| compound | space group | case | theory | net magnetic moment μ [μB per atom] |
|---|---|---|---|---|
| V₂Se₃Te | P6̄m2, hexagonal | using the Mo₂Se₃Te cell parameters | PBEsol | 0.32 |